## HfI$_4$ + GeH$_3$ → HfI$_3$ + GeH$_3$I (abstraction, gas phase)
ωB97X-D3(BJ) results
length of the first reactant's hafnium–iodine bond undergoing reaction: 2.64 Å
Hf–I Mayer bond order in the first reactant (reacting bond): 1.26
Hf partial charge in the first reactant (Hirshfeld scheme): 0.39 e